Within DFT (PBE), a (0001)-oriented surface of ilmenite-type MnNiO3 (R-3) (9.1 Å thick) (remark: not the ground state; doubtful) is found to have a mean nearest-neighbour (NN) spacing of 1.898 Å, a film thickness t from the outermost nuclear positions of 7.532 Å and a shortest interatomic distance of 1.842 Å.